Calculated properties

shorted FeCAP made of (001)-oriented Pca21 ZrO$_2$ and (111)-oriented, titanium-terminated TiN electrodes, 8 cation planes thick, rock-salt TiN strained to fit the film, abrupt single-domain model, polarization counted from cubic fluorite, with 1/2 O removed for each outermost cation at its top interface / LDA on r2SCAN+rVV10 geometries (remark: not checked against measurements; a band edge is near the Fermi level in r2SCAN+rVV10, so carriers may spill into the film; electrons in the film probably pin an interface's barrier; such voltages were far off in lab checks, mostly with the wrong sign) / (φ$_n$^top − φ$_n$^bottom)/e at zero displacement field -0.19 V
β-Si$_3$N$_4$(10$\bar{1}$0) slab capped with 4.5 NH$_2$/nm² and 4.5 NH/nm², etch step (*N)Si(OH)3 + H2O(g) → *NH + Si(OH)4(g) (H2O breaking the last Si-N back bond; once the site has reacted with 2 H2O; the site also has a dative bond to *NH2), simulation box with 1.32 nm² in-plane area / HSE06-D3(BJ)//r2SCAN+rVV10 with a CCSD(T) cluster correction (remark: not checked against measurements) / E$_{ads}$ of the reactant (negative if bound) -0.68 eV / energy of the separated products relative to the separated reactants -0.14 eV / reaction energy from separated reactants to adsorbed products -1.55 eV / E$_{des}$ of the gaseous product 1.41 eV
solid Mo(C5H8N2)(CO)5 (C5H8N2 has SMILES Cn1[c-][n+](C)cc1), molecular crystal, space group Cc, 4 formula units per primitive cell, hypothetical packing copied from the Cr analogue / rev-vdW-DF2 / average Mo-C bond distance 2.074 Å / shortest intermolecular oxygen–hydrogen contact distance 2.32 Å / shortest intermolecular oxygen–carbon contact distance 2.98 Å / shortest intermolecular carbon–hydrogen contact distance 2.74 Å / shortest intermolecular molybdenum–carbon contact distance 4.26 Å
monoclinic BiSbTe$_3$ in P2/m, $\mathrm{C_{Bi}}$ defect, ordered phase of the alloy / DD-RSH-CAM (remark: this method missed its lab check) / upper limit of the stable charge-state range 1 e / lowest stable net charge -1 e
OH adsorbed on Mo(110) precovered with 2.7 N(CH3)2 per nm², 1.12 nm² cell / RPBE//rev-vdW-DF2 (remark: the same calculation in rev-vdW-DF2 missed its lab check on clean surfaces) / formation energy relative to H$_2$O(g) and H$_2$(g) -0.81 eV / ΔΔE_ads vs. clean surface (positive = weaker binding) 0.07 eV
Si-doped γ-InSe (space group R3m), 6.25% Si on the In sublattice, 1.1×10²¹ cm⁻³, bulk layered crystal, periodic neutral dopants, site beside 3 Se and 1 In (upper half of its layer, along z), undoped r2SCAN+rVV10 lattice, site symmetry 3m, no SOC / HSE06 on r2SCAN+rVV10 geometries (remark: this method missed its lab check; another form is close in energy, and other methods may prefer it) / computed ΔE$_g$ on doping (host-like band edges) -0.342 eV
Si–O bond cleavage in SiF$_3$-OSiH$_3$ (a cluster model of SiO$_2$) by HF in aqueous solution, 1 further explicit water, etchant at 1 mol/L, associative path / r2SCAN-D4/SMD//B3LYP-D4 (remark: this method missed its lab check; the change with temperature is unreliable) / log₁₀(k$_{TST}$/s⁻¹) per bond (80 °C, [etchant] = 1 M) 3.4
amorphous SiO2 with 4.1 OH per nm², band of the Si-O stretch of OH bonded to Si (mixed with the motion of the slab's own bonds; the lower in wavenumber of 2 such; one mode per cell) at the reacting site after the step O-H* + O-HfI3* → (O)2HfI2* + HI (earlier: HfI4 binds at O-H and loses I as HI), 1.5 nm² cell / DFT-PBEsol (remark: one small patch, and a learned potential made the glass; the product may have lower forms) / bond length averaged over the stretching bonds 1.632 Å
ferroelectric orthorhombic HfO$_2$, nearest-neighbor $\mathrm{Ta_{Hf}}$–$\mathrm{La_{Hf}}$ pair, charge -1, spin 1/2, about C1 symmetry, nucleus: Ta with 7 O at 1.94 to 2.26 Å, part of the defect and with the most spin / r2SCAN on HSE06 geometries (remark: transition-metal guests' couplings missed their lab check; the electron may be partly the host's own; the orbital term is left out, and may be large; the isotropic part lacks core polarization; in a test radical the isotropic part was over 25% off the all-electron value) / ¹⁸¹Ta anisotropic hyperfine parameter b (A∥ = a + 2b) 64.3 MHz
bare β-Mo$_2$N-type tetragonal W$_2$N(001), ordered monolayer of the carboxylic acid C5H10O2 (R-COOH → RCOO* + ½ H2, R = butyl), coverage 5.46 molecules nm⁻², 1 per surface cell / r2SCAN+rVV10 on rev-vdW-DF2 geometries (remark: this kind of calculation missed its lab check; such changes were mostly too negative) / change in work function after coating (Δφ) -1.52 eV
cubic ZrN in Fm$\bar{3}$m, under hydrostatic tension / DFT-r2SCAN (remark: past the first instability in r2SCAN) / smallest elastic wave modulus under an average linear strain of 8% 38.5 GPa / smallest elastic wave modulus under an average linear strain of 12% -3.6 GPa
hexagonal La$_2$O$_3$, nearest-neighbor $\mathrm{Si_{La}}$–$\mathrm{N_{O}}$ pair, charge -1, spin 1/2, on the O site with 4 La at a mean 2.39 Å, about C1 symmetry, nucleus: O with 4 La at 2.32 to 2.42 Å, 4.61 Å from the atom with the most spin / DFT-HSE06 (remark: this charge is never the stable one; the cell is far too small for this state) / ¹⁷O A-tensor eigenvalue of smallest magnitude 1.58 MHz / principal component of A(¹⁷O) with the second-largest magnitude 1.81 MHz / principal component of A(¹⁷O) with the largest absolute value -10.7 MHz / core correction A$_{1c}$ to the ¹⁷O Fermi-contact hyperfine coupling 2.90 MHz
sinoite (Si$_2$N$_2$O), nearest-neighbor $\mathrm{N_{O}}$–$\mathrm{C_{N}}$ pair, charge -1, spin 1/2, about C1 symmetry, nucleus: Si with 4 N at 1.62 to 1.77 Å, 4.38 Å from the atom with the most spin / DD-PBE0 on HSE06 geometries / atomic spin population (Voronoi partitioning) 0.008 electrons
GaN, nearest-neighbor $\mathrm{Ge_{Ga}}$–$\mathrm{Cd_{Ga}}$ pair, charge 0, atom: Cd with 4 N at 2.17 to 2.22 Å, part of the defect / DFT-r2SCAN / ground-state q$_{Bader}$(Cd) 0.99 e
amorphous In-Ga oxide (In:Ga = 1:5), Ga atom (bonded to 4 O at 1.79 to 1.92 Å), defect-free, quenched sample 5 / r2SCAN with semicore states (remark: such values missed their lab check; a learned potential made the glass) / nuclear quadrupole coupling constant C_Q of ⁷¹Ga 25.5 MHz
ferroelectric TaLiO$_3$, $\mathrm{Pt_{Ta}}$ defect / DFT-r2SCAN / shortest Pt–O bond length, q = -3 2.02 Å / Pt displacement from the ideal lattice site, charge state -3 0.07 Å